Calculated properties

compound  space group  case  theory  theoretical band gap [eV]
SnCdGe2O6(001) surface  C2/c  10.5 Å film  hybrid DFT (HSE06)  2.66
SnGe2Si5  I-42m  -  DFT (r2SCAN)  0.69
Li2MgTiO4  I-4m2  (100) surface, 6.0 Å film  hybrid DFT (HSE06)  3.66
TiZn3  -  (0001) film, about 8 Å thick, with Pt for the outermost Zn  rev-vdW-DF2  0.00